Simulation summary

crystal	system	functional	remark	dipolar hyperfine parameter T for ⁶¹Ni (A∥ = A_iso + 2T) [MHz]
wurtzite aluminum nitride	nickel on the aluminum site (NiAl), charge -2, spin 1/2, about Cs symmetry, nucleus: Ni with 4 N at 2.06 to 2.18 Å, part of the defect and with the most spin	HSE06	transition-metal guests' couplings missed their lab check; the orbital term is left out, and may be large	-80.1